Computed values

At the MVS level, orthorhombic AlCaNO (#26) shows an electron effective mass of 0.40 m_e.

At the WC level, RbLiSe (P-6m2) shows an electron effective mass of 0.26 m_e.

At the r2SCAN level, rhombohedral ordered PbS0.2Te0.8 (#160) shows an electron effective mass of 0.40 m_e.

At the HSE06 level, B4N3P (Pm) shows an electron effective mass of 0.41 m_e.

According to r2SCAN, orthorhombic AuFrSe (#63) has an electron effective mass of 0.27 m_e.

According to PBEsol, orthorhombic In2SiO5 (#63) has an electron effective mass of 0.26 m_e.

At the N12-SX level, trigonal ordered Na0.5Rb0.5Te0.5Se0.5 (#156) shows an electron effective mass of 0.21 m_e.

According to r2SCAN, tetragonal Rb2TeO4 (#139) has an electron effective mass of 0.69 m_e.

According to PBEsol, monoclinic ordered MgGeP0.5As1.5 (#5) has an electron effective mass of 0.09 m_e.

At the mBJ level, NaCuC2 (P4/mmm) shows an electron effective mass of 0.43 m_e.

According to r²SCAN-L, trigonal AlCdRbBr6 (#149) has an electron effective mass of 0.43 m_e.

According to WC, monoclinic TiSiO4 (#13) has an electron effective mass of 1.52 m_e.

At the rev-vdW-DF2 level, tetragonal Ag4NaCl5 (#139) shows an electron effective mass of 0.29 m_e.

According to TM, HgMg3TeSe3 (Amm2) has an electron effective mass of 0.14 m_e.

According to PBEsol, monoclinic InTlCs2Cl4 (#10) has an electron effective mass of 0.47 m_e.

At the LDA level, tetragonal MoAgLiO4 (#82) (remark: doubtful) shows an electron effective mass of 2.27 m_e.

According to r2SCAN, LiNbO3-type MgTiO3 (R3c) (remark: doubtful) has an electron effective mass of 1.92 m_e.

According to N12, trigonal AlGaInN3 (#156) has an electron effective mass of 0.16 m_e.

At the PBEsol level, cubic TlPdTiLi (#216) shows an electron effective mass of 1.77 m_e.

At the TASK level, AlGa2SbO7 (Cm) shows an electron effective mass of 0.50 m_e.

According to LDA, orthorhombic ordered CdS0.4Se0.4Te0.2 (#44) has an electron effective mass of 0.05 m_e.

According to mBEEF, orthorhombic ZrGeO4 (#65) has an electron effective mass of 0.40 m_e.

According to HSE06, SnBi4Se7 (P-3m1) has an electron effective mass of 0.16 m_e.

According to HSE06, trigonal Ga2InLuN4 (#156) has an electron effective mass of 0.18 m_e.